DFT results

La3MnGaSe7 (space group P63), neutral Se vacancy (site 2 of 3), relative to the pure elements, supercell of 24 atoms / SevenNet-0 (machine-learned potential) (remark: not the ground state) / energy of formation 2.27 eV
Ir2Ni (space group I4/mmm), (001)-oriented surface, film 10.8 angstroms in thickness / PBEsol+DMFT / largest long-lived d-shell local moment in the paramagnetic state 0.160 Bohr magnetons / highest instantaneous on-site magnetic moment of the d electrons 1.078 Bohr magnetons / m*/m_band 1.164
PtPd2Au (space group C2/m) / PET-OMat-S (machine-learned potential) / volume per atom 16.0 Å³ per atom
calcium metagermanate perovskite (space group Pnma), Zn substituting for Ca, Zn doping level: 12.5% / r2SCAN+D3(BJ)-ATM / calculated largest energy gap near the Fermi level 2.945 eV / calculated gap between the highest occupied and lowest unoccupied levels 2.945 eV
LaZn5Ga2 (space group Immm), (010)-oriented surface, film 14.1 angstroms in thickness / DFT-HSE06 / near-Fermi-level density of states (DOS, window half-width ≈ 0.2 eV) 0.246 states/eV per atom
BaBr2 (space group P31m), neutral Ba vacancy (site 2 of 2), 27-atom cell / vdW-DF-C09 (remark: doubtful: the moment doesn't fit the electron count, so bands are partly filled on this k-mesh) / total spin magnetic moment of the cell 1.854 Bohr magnetons / maximum local spin moment 0.219 Bohr magnetons
In2GaP2As (space group P-3m1), Sn substituting for As, substituted fraction x = 1/4 / DFT-PBEsol / near-Fermi-level density of states (DOS, window half-width ≈ 0.4 eV) 0.412 states/eV per atom
K3NiO2 (space group P42/mnm), neutral K vacancy (12-fold site), relative to the pure elements, supercell of 24 atoms / r2SCAN+rVV10 (remark: doubtful: it includes the strain energy of another functional's geometry) / energy of formation 0.74 eV